DFT results

| formula | symmetry | case | theory | remark | result |
|---|---|---|---|---|---|
| monoclinic Y2O3 | C2/m | - | MS1 | - | m$_h$* (harmonic average over directions) 1.318 m_0 |
| Ag$_3$Gd$_3$Si$_2$Ge | P$\bar{6}$2m | - | PBEsol+SOC | - | magnetic moment per atom 2.3 μ_B/atom |
| AlWO$_4$ | C2/m | biaxially strained by +2% in the (100) plane | r²SCAN-L | doubtful | m$_h$* (harmonic average over directions) 6.256 m_0 |
| Sn$_3$SiO$_8$ | C222 | - | hybrid DFT (HSE06) | - | v$_t$ (polycrystal) 3.463 km s⁻¹; elastic Debye temperature θ$_D$ 503.1 K |
| RbBrCl2 | R-3m | -1% biaxial strain in the (0001) plane | hybrid DFT (HSE06) | - | average electron effective mass 0.98 m_0 |
| PbGe$_4$SiN$_8$ | I$\bar{4}$ | +0.8% strain applied along the [001] axis | hybrid DFT (HSE06) | - | cell volume per atom 12 A^3/atom |
| NiFeZr$_4$Sb$_2$ | Pm | - | hybrid DFT (HSE06) | - | N(E) within ~0.2 eV of E$_F$ 0.531 states/eV per atom |
| NiAs-type PtSb | P6$_3$/mmc | - | HISS+SOC | - | N(E) within ~0.2 eV of E$_F$ 0.318 states/eV per atom; mean magnitude of the group velocity on the Fermi surface 9.271 10⁵ m/s |
| HgCu$_2$GeSe$_3$Te | Cm | +3.6% strain applied along the [010] axis | PET-MAD-S 1.6 (machine-learned potential) | - | cell volume per atom 25 A^3/atom |
| MnGeTe$_4$ | C2/m | - | r²SCAN+rVV10 | - | N(E) within ~0.2 eV of E$_F$ 0.510 states/eV per atom; near-E$_F$ spin polarization 18.54 %; G$_H$ 14.18 GPa; Hill Young's modulus E$_H$ 38.39 GPa; largest local magnetic moment (spin contribution) 3.571 μB; VRH Poisson's ratio 0.354 |
| LiNi$_4$Sc | F$\bar{4}$3m | - | hybrid DFT (HSE06) | doubtful: the average over energy may be far from the value at the Fermi level itself, and can even change the other way | N(E) within ~0.2 eV of E$_F$ 0.497 states/eV per atom |
| BiYTl$_2$S$_4$ | P2/m | - | AM05 | - | G$_H$ 26.24 GPa; Hill Young's modulus E$_H$ 66.21 GPa; VRH Poisson's ratio 0.262; speed of sound (longitudinal, polycrystalline) 3.518 km s⁻¹; v$_t$ (polycrystal) 1.999 km s⁻¹ |